Calculated properties

Calculations on Tl5HgVO6 [P-31c] with r2SCAN yield a largest spin moment on one atom of 0.000 μB.
With PBE, we obtain for zinc tin antimonide [P-4m2] a volume of 32.7 Å³ per atom.
With PBE+U, we obtain for Sr2CrTeO6 [P-1] a formation energy of -2.47 eV per atom.
With PBE, we obtain for Mn2Fe5Ni [Amm2] (remark: doubtful: it includes the strain energy of another functional's geometry) a formation energy of 0.13 eV per atom.
Calculations on Zr4MnP [P4/mcc] with PBE yield a formation energy of -0.51 eV per atom.
Calculations on YCuTi2O6 [Pmn21] with PW91 yield a formation energy of -2.85 eV per atom.
With HSEsol, we obtain for BaCaTi2O6 [P4mm] a computed band gap of 3.17 eV.
Calculations on Ti3V2Ge3 [P63/mcm] with r2SCAN yield a volume of 15.0 Å³ per atom.
Calculations on Ba2CuTeO6 [I4/mmm] (biaxially strained by +1% in the (110) plane) with PBEsol (remark: doubtful) yield a density of states within about 0.2 eV of the Fermi level of 0.173 states/eV per atom and a spin polarisation near the Fermi level of -47.28 %.
Calculations on TiMoCN [P3m1] with PBE yield a lattice constant a of 2.949 Å, a lattice constant c of 5.486 Å, a density of 6.823 g/cm³, a mean distance to the nearest neighbour of 2.154 Å, a shortest distance from Mo to its first shell of neighbours of 2.170 Å and a longest distance from Mo to its first shell of neighbours of 2.241 Å.
With PBEsol, we obtain for CrFeCuIn [P4mm] (remark: not the ground state) a density of states within about 0.2 eV of the Fermi level of 0.918 states/eV per atom, a mean Fermi velocity of 1.912 10⁵ m/s, a spin polarisation near the Fermi level of -30.06 % and a largest spin moment on one atom of 2.735 μB.
Calculations on RbScHf2O6 [Amm2] with MACE-MPA-0+D3(BJ) (machine-learned potential) yield a shear modulus (Hill average) of 70.53 GPa, a Young's modulus (Hill average) of 180.8 GPa, a Poisson's ratio (Hill average) of 0.282, a longitudinal speed of sound in a polycrystal of 5.790 km/s, a transverse speed of sound in a polycrystal of 3.191 km/s and an elastic Debye temperature of 439.4 K.